1. amorphous SiO2 covered with Si-CH3 at 4.1 per 100 Å², one impact of a neutral 25 eV Kr atom, along the surface normal, aiming point 0.1 Å from the uppermost Si atom, trajectory missing H 1.7 Å above the top by 1.28 Å and C 0.8 Å above the top by 1.40 Å, 0 K slab: r²SCAN molecular dynamics (remark: the total energy wasn't well conserved; one trajectory, not a mean; a learned potential made the glass) end-of-run kinetic energy of the non-escaping atoms at t = 374 fs 8.77 eV, ΔE_pot at end of run (374 fs) 6.76 eV, energy extracted by the damping forces emulating the rest of the solid over the whole 374 fs run 9.23 eV